Computed values

[transition-state theory on RPBE//r²SCAN+rVV10] Co(0001) with a terrace Cl coverage of 7.1 nm⁻², etch step *CoCl2 + *Cl → CoCl3(g) (the Co is an adatom, and takes Cl from the terrace), 0.84 nm^2 surface supercell (remark: not checked against measurements; the products lie above the transition state): log10 of the rate constant of crossing the barrier in s⁻¹ (from the start of the path, 25 °C) = 10.6, log10 of the rate constant of crossing the barrier in s⁻¹ (from the start of the path, 250 °C) = 11.4, log10 of the rate constant of crossing the barrier in s⁻¹ (from the start of the path, 600 °C) = 11.8
[transition-state theory on HSE06-D3(BJ)//r²SCAN+rVV10] Ge(100)-(2×1), with one H on each dimer atom, reaction Ge-H* + BuSH → Ge-SBu* + H2 (BuSH = butanethiol), 1.28 nm² cell, gas at 10 Pa (remark: not checked against measurements): log10 of the rate constant of desorption of the gaseous product in s⁻¹ (250 °C) = 12.6
[HSE06] La4Si4I3 (C2/m), structure optimized with r2SCAN, axes chosen so that a > c > b (remark: without dispersion, so weakly bound layers or chains may lie too far apart): mean Fermi velocity = 4.73 ×10⁵ m/s
[scalar-relativistic Hartree-Fock] isolated neutral Be–Cd diatomic system, energies in the center-of-mass system, classical scattering by the repulsive branch of the lowest state identified (remark: not checked against measurements): momentum-transfer cross section (at 100 eV) = 2.38 Å², momentum-transfer cross section (at 300 eV) = 1.31 Å², momentum-transfer cross section (at 1000 eV) = 0.567 Å², momentum-transfer cross section (at 3000 eV) = 0.237 Å²
[RPBE on r²SCAN+rVV10 geometries] (111)-oriented polar orthorhombic Hf0.5Zr0.5O2 (space group Pca2_1) between short-circuited (0001)-oriented ruthenium electrodes, 6 cation planes thick, ordered alloy, hcp Ru strained to fit the film, abrupt single-domain model, polarization counted from cubic fluorite, with 1/2 O removed and 1/2 F added for each outermost cation at its top interface, polarized toward the top interface (remark: not checked against measurements; includes any change in the interface's reconstruction): energy change from the stoichiometric interface (relative to O2 and F2 at 0 K, uncorrected) = -0.09 eV per O replaced
[r²SCAN+rVV10] Ti(NMe2)4 adsorbed on bare Ir(111), associative (non-dissociative) adsorption at 0.98 nm⁻²: deformation energy of the surface = 0.88 eV, deformation energy of the adsorbate = 1.80 eV, interaction energy of the deformed adsorbate and surface = -6.28 eV, nonlocal dispersion term of the adsorption energy = -1.54 eV
[r²SCAN ΔSCF on r²SCAN+rVV10 geometries] clean surface of InGaZnO4 in the amorphous phase, Si atom (in Cl5Si2; bonded to 3 Cl and Si) of reacted Si2Cl6 (split into Cl5Si2 (on O and Zn) and Cl (on Ga)), θ = 0.86 nm⁻² (remark: not checked against measurements; one small patch, and a learned potential made the glass; other products may be lower): core-level Si 2p3/2 binding-energy shift (relative to Si bonded to 3 Cl and Si in gaseous Si2Cl6) = -0.30 eV, initial-state part of the Si 2p3/2 shift (relative to Si bonded to 3 Cl and Si in gaseous Si2Cl6) = 0.66 eV, final-state (screening) part of the Si 2p3/2 shift (relative to Si bonded to 3 Cl and Si in gaseous Si2Cl6) = -0.96 eV
[r2SCAN] wurtzite Ga0.75Sc0.25N with 50% Al on the cation sublattice, zero pressure, single Al24Sc12Ga12N48 SQS realization, uniform (no nucleation or domain walls) switching through the layered hexagonal structure: spontaneous polarization (half the charge switched along c) = 119.0 μC/cm²
[r2SCAN] amorphous InGaZnO_x (In/Ga/Zn molar ratio 1/1/2), O atom (bonded to 1 In and 3 Zn; 3.62 Å from the defect) at an O vacancy (charge 0; the missing O was bonded to 1 In, 1 Ga and 2 Zn; nearest metals Zn at 1.6 Å, In at 1.9 Å, Zn at 2.3 Å, Ga at 2.5 Å and Zn at 3.2 Å) (remark: not checked against measurements; a learned potential made the glass; it may ionize in a larger cell; includes a lasting rearrangement of the glass; with the core hole its sign may differ): initial-state O 1s binding-energy shift (relative to its element's mean in the defect-free film) = -0.33 eV, initial-state O 1s binding-energy shift (relative to the same atom without the defect) = -0.18 eV
[r²SCAN on HSE06 geometries] silicon (Si), substitutional Mo impurity, charge 0, spin 1, about Td symmetry, nucleus: Mo with 4 Si at 2.44 to 2.45 Å, part of the defect and with the most spin: net spin on the atom (in its Voronoi cell) = 1.712 electrons
[transition-state theory on ωB97M-V//PBE0-D3(BJ)] the gas-phase reaction AsBr3 + H2O → AsBr2(OH) + HBr (remark: not checked against measurements; the barrier from the reactants' complex may be much higher): log10 of the rate per molecule in s⁻¹ under 100 Pa of the co-reactant (200 °C) = -4.2, log10 of the rate per molecule in s⁻¹ under 100 Pa of the co-reactant (300 °C) = -3.0, log10 of the rate per molecule in s⁻¹ under 100 Pa of the co-reactant (400 °C) = -2.1
[r2SCAN] Σ3 (110)/(114) ATGB with a [1-10] tilt axis in bcc-Fe (remark: not checked against measurements): work of cleaving the perfect crystal on the boundary's planes = 5.09 J/m²